Computed values

Calculations on silver tetracyanoborate in No. 215 with RS-DDH yield a theoretical band gap E_g of 8.06 eV. With DFT-LDA, we obtain for Al₂CuSc in No. 123 a theoretical band gap E_g of 0.00 eV.